DFT results

[rev-vdW-DF2] adsorbed SiFI3 on the Si termination of C49-TiSi2(021) (indexed with a < c < b) (remark: some starts fell apart, so it may be short-lived): F–Si bond length in the adsorbate = 1.60 Å, longest intra-adsorbate Si-I bond length = 2.45 Å
[rev-vdW-DF2] SiF3I adspecies on the Si termination of CoSi2(111): F–Si bond length in the adsorbate = 1.58 Å, Si–I bond length in the adsorbate = 2.40 Å